First-principles data

TASK run on Mn4AgAl5 in P4/mmm finished: net spin moment = 1.26 μ_B/atom
DFT (r2SCAN) run on Mn2Co2PdPt5Ni6 in Fmm2 finished: net spin moment = 1.20 μ_B/atom
TM run on Ti3VRu2Si4 in Amm2, +3% uniaxial strain along [010] finished: net spin moment = 0.09 μ_B/atom
TM run on CoNi5 in P-62m, (0001) plane strained biaxially by +2%, remaining dimensions unchanged finished: net spin moment = 0.86 μ_B/atom
hybrid DFT (HSE06) run on PtCoNi2Al4 in Amm2 finished: net spin moment = 0.21 μ_B/atom
HSE12 run on Re3Se2Te4 in P-6m2 finished: net spin moment = 0.23 μ_B/atom
hybrid DFT (HSE06) run on Bi3RuMn2O9 in C2/m finished: net spin moment = 0.64 μ_B/atom
DFT (r2SCAN) run on MnAl2Ge in Cmcm finished: net spin moment = 0.20 μ_B/atom
AM05+SOC run on TiTaNiGa5 in P4/mmm finished: net spin moment = 0.08 μ_B/atom
HSEsol run on Sr2Mn4SnSi3 in Amm2 finished: net spin moment = 1.49 μ_B/atom
HSEsol run on Pb2Cu2Cr2TeS5 in Pm finished: net spin moment = 0.50 μ_B/atom
hybrid DFT (HSE06) run on Ta3Nb2Fe in Cmmm, ferromagnetic (001) planes stacked antiferromagnetically finished: net spin moment = 0.00 μ_B/atom
vdW-DF-cx run on ZnMn2CrO6 in R3, +1.5% biaxial strain parallel to (0001) finished: net spin moment = 0.40 μ_B/atom
hybrid DFT (HSE06) run on InCuFe2S4 in I-42m finished: net spin moment = 0.00 μ_B/atom
BLYP run on BaFeNiP2 in F222 finished: net spin moment = 0.00 μ_B/atom
DFT (LDA) run on MnIn2S2Se2 in C2, spins 120° spiral finished: net spin moment = 0.00 μ_B/atom